{"formula": "IrCu5Al4", "sg": "C2/m", "case": "(010) surface, 4.0 Å film", "xc": "DFT-PBE", "WF [eV]": 4.5}
{"formula": "WTa₃O₈ (010) surface", "sg": "Cmmm", "case": "7.1 Å thick layer", "xc": "DFT-PBE", "WF [eV]": 5.0}
{"formula": "FeNiB₂ (100) surface", "sg": "Pmn2₁", "case": "4.6 Å thick layer", "xc": "DFT-PBEsol", "remark": "doubtful", "WF [eV]": 5.2}
{"formula": "RuCoSi₂ (001) surface", "sg": "P2₁", "case": "13.7 Å thick layer", "xc": "DFT-r2SCAN", "remark": "doubtful", "WF [eV]": 4.5}
{"formula": "rutile VO2", "sg": "P42/mnm", "case": "(001) surface, 7.1 Å film", "experiment": "VO2 (P21/c): work function = 4.81 eV", "xc": "vdW-DF2", "WF [eV]": 5.2}
{"formula": "CoAg (101̄0) surface", "sg": "R3̄m", "case": "4.7 Å thick layer", "xc": "DFT-r2SCAN", "WF [eV]": 4.5}
{"formula": "trigonal Ti₂C (112̄0) surface", "sg": "R3̄m", "case": "4.6 Å thick layer", "xc": "DFT-PBE", "WF [eV]": 3.2}
{"formula": "In", "sg": "I4/mmm", "case": "(100) surface, 15.4 Å film", "experiment": "In (I4/mmm): work function = 4.09 eV (polycrystal, photoelectric effect)", "xc": "DFT-r2SCAN", "WF [eV]": 3.9}
{"formula": "SbP", "case": "neutral antimony vacancy defect (VSb) in a sheet, with +4.5% equibiaxial in-plane strain applied to a 32-atom cell", "xc": "DFT-PBEsol", "remark": "doubtful", "WF [eV]": 4.2}
{"formula": "RuIn3", "sg": "P42/mnm", "case": "(001) surface, 11.1 Å film", "xc": "DFT-PBE", "WF [eV]": 4.2}
{"formula": "Ta₂B (001) surface", "sg": "Pbcn", "case": "11.3 Å thick layer", "xc": "DFT-PBE", "WF [eV]": 3.5}
{"formula": "CoNi₂", "case": "slab cut parallel to the (0001) plane, roughly 12 Å in thickness, a {111} face of the cubic parent, outermost nickel substituted with ruthenium", "xc": "optB88-vdW", "WF [eV]": 5.2}
{"formula": "Mg3Cd", "sg": "P63/mmc", "case": "(0001) surface, 5.1 Å film", "xc": "RPBE", "WF [eV]": 3.2}
{"formula": "SnCuO₂", "sg": "P4mm", "case": "2D sheet, 2-layer-thick film", "xc": "rVV10", "remark": "doubtful", "WF [eV]": 5.1}
{"formula": "ScAgGe (101̄0) surface", "sg": "P6̄2m", "case": "15.7 Å thick layer", "xc": "DFT-PBEsol", "WF [eV]": 4.3}
{"formula": "TiTaGe2Si2", "sg": "F222", "case": "(110) surface, 8.4 Å film", "xc": "DFT-r2SCAN", "WF [eV]": 4.2}